Calculated properties

F replacing O in the TiN(001)/m-HfO2(010)/TiN(001) stack with 7.5 additional O per square nanometre, 1.6 Å from the outermost atomic plane of the electrode at interface 1, coordinated by 1 Hf and 1 Ti, 9.4×10¹³ cm⁻²
functional: HSE06 hybrid DFT
remark: one site in one model; not checked against measurements
formation energy at the electrode's Fermi level (against F2 molecules and O2 molecules): -1.12 eV

C replacing O in the TiN(001)/m-ZrO2(010)/TiN(001) stack with 5.5 additional O per square nanometre, 0.8 Å from the outermost atomic plane of the electrode at interface 1, coordinated by 1 Ti and 2 Zr, 9.2×10¹³ cm⁻²
functional: LAK
remark: one site in one model; the defect moves or rebonds away from this site; includes another atom's leaving its site; includes a wider rearrangement of the stack; not checked against measurements
formation energy at the electrode's Fermi level (against graphite and O2 molecules): 4.84 eV